Computed values

Within r2SCAN meta-GGA, Ba2Cu4GaGe3 (P-4m2) is found to have an interband part of Im ε(ω) at a photon energy of 0.5 eV of 44, an interband part of Im ε(ω) at a photon energy of 0.75 eV of 30, an interband part of Im ε(ω) at a photon energy of 1 eV of 28, an interband part of Im ε(ω) at a photon energy of 1.25 eV of 24, an interband part of Im ε(ω) at a photon energy of 1.5 eV of 17 and an interband part of Im ε(ω) at a photon energy of 2 eV of 11.
Within r2SCAN meta-GGA, ScMg2HfPd4 (R-3m) is found to have an interband part of Im ε(ω) at a photon energy of 0.5 eV of 80, an interband part of Im ε(ω) at a photon energy of 0.75 eV of 29, an interband part of Im ε(ω) at a photon energy of 1 eV of 9.9, an interband part of Im ε(ω) at a photon energy of 1.25 eV of 4.7, an interband part of Im ε(ω) at a photon energy of 1.5 eV of 3.1 and an interband part of Im ε(ω) at a photon energy of 2 eV of 5.5.
Within r2SCAN meta-GGA, Pr3Sn5 (Cmcm) is found to have an interband part of Im ε(ω) at a photon energy of 0.5 eV of 64, an interband part of Im ε(ω) at a photon energy of 0.75 eV of 43, an interband part of Im ε(ω) at a photon energy of 1 eV of 34, an interband part of Im ε(ω) at a photon energy of 1.25 eV of 33, an interband part of Im ε(ω) at a photon energy of 1.5 eV of 29 and an interband part of Im ε(ω) at a photon energy of 2 eV of 24.
Within r2SCAN meta-GGA, CaRhGeSi2 (I4mm) is found to have an interband part of Im ε(ω) at a photon energy of 3 eV of 13 and an interband part of Im ε(ω) at a photon energy of 5 eV of 7.4.
Within r2SCAN meta-GGA, La8AuGa2 (C2/m) is found to have an interband part of Im ε(ω) at a photon energy of 3 eV of 10 and an interband part of Im ε(ω) at a photon energy of 5 eV of 5.0.
FeCoNiGa (F-43m) was studied in r2SCAN meta-GGA, where its interband part of Im ε(ω) at a photon energy of 0.5 eV equals 11, its interband part of Im ε(ω) at a photon energy of 0.75 eV equals 3.2, its interband part of Im ε(ω) at a photon energy of 1 eV equals 2.9, its interband part of Im ε(ω) at a photon energy of 1.25 eV equals 8.2, its interband part of Im ε(ω) at a photon energy of 1.5 eV equals 12 and its interband part of Im ε(ω) at a photon energy of 2 eV equals 17.
NiRhAs (P4/nmm) was studied in r2SCAN meta-GGA, where its interband part of Im ε(ω) at a photon energy of 0.5 eV equals 15, its interband part of Im ε(ω) at a photon energy of 0.75 eV equals 22, its interband part of Im ε(ω) at a photon energy of 1 eV equals 26, its interband part of Im ε(ω) at a photon energy of 1.25 eV equals 31, its interband part of Im ε(ω) at a photon energy of 1.5 eV equals 27 and its interband part of Im ε(ω) at a photon energy of 2 eV equals 22.
Ca2La3Ni2 (C2/m) was studied in r2SCAN meta-GGA, where its interband part of Im ε(ω) at a photon energy of 0.5 eV equals 70, its interband part of Im ε(ω) at a photon energy of 0.75 eV equals 55, its interband part of Im ε(ω) at a photon energy of 1 eV equals 41, its interband part of Im ε(ω) at a photon energy of 1.25 eV equals 30, its interband part of Im ε(ω) at a photon energy of 1.5 eV equals 25 and its interband part of Im ε(ω) at a photon energy of 2 eV equals 15.
Within r2SCAN+rVV10, Y8C3O (R-3m) is found to have an interband part of Im ε(ω) at a photon energy of 3 eV of 7.1 and an interband part of Im ε(ω) at a photon energy of 5 eV of 4.3.
Sc2MgPd4Al (P4/mmm) was studied in r2SCAN meta-GGA, where its interband part of Im ε(ω) at a photon energy of 3 eV equals 7.6 and its interband part of Im ε(ω) at a photon energy of 5 eV equals 8.5.
Within r2SCAN meta-GGA, Ti6Si2B (P-62m) is found to have an interband part of Im ε(ω) at a photon energy of 0.5 eV of 48, an interband part of Im ε(ω) at a photon energy of 0.75 eV of 27, an interband part of Im ε(ω) at a photon energy of 1 eV of 30, an interband part of Im ε(ω) at a photon energy of 1.25 eV of 38, an interband part of Im ε(ω) at a photon energy of 1.5 eV of 32 and an interband part of Im ε(ω) at a photon energy of 2 eV of 17.
Within r2SCAN meta-GGA, IrTeSe2 (P1) is found to have an interband part of Im ε(ω) at a photon energy of 0.5 eV of 0.00, an interband part of Im ε(ω) at a photon energy of 0.75 eV of 0.16, an interband part of Im ε(ω) at a photon energy of 1 eV of 4.0, an interband part of Im ε(ω) at a photon energy of 1.25 eV of 8.0, an interband part of Im ε(ω) at a photon energy of 1.5 eV of 11 and an interband part of Im ε(ω) at a photon energy of 2 eV of 14.
Within r2SCAN meta-GGA, Hf4RhAg (P4/mmm) is found to have an interband part of Im ε(ω) at a photon energy of 3 eV of 18 and an interband part of Im ε(ω) at a photon energy of 5 eV of 8.7.
Within r2SCAN meta-GGA, Sc2BiN (P4/nmm) is found to have an interband part of Im ε(ω) at a photon energy of 0.5 eV of 29, an interband part of Im ε(ω) at a photon energy of 0.75 eV of 17, an interband part of Im ε(ω) at a photon energy of 1 eV of 20, an interband part of Im ε(ω) at a photon energy of 1.25 eV of 15, an interband part of Im ε(ω) at a photon energy of 1.5 eV of 13 and an interband part of Im ε(ω) at a photon energy of 2 eV of 12.
Within r2SCAN meta-GGA, BaRh2Zn2 (I4/mmm) is found to have an interband part of Im ε(ω) at a photon energy of 3 eV of 11 and an interband part of Im ε(ω) at a photon energy of 5 eV of 5.5.
Within r2SCAN meta-GGA, Sc3Ag2Al4 (C2/m) is found to have an interband part of Im ε(ω) at a photon energy of 3 eV of 12 and an interband part of Im ε(ω) at a photon energy of 5 eV of 10.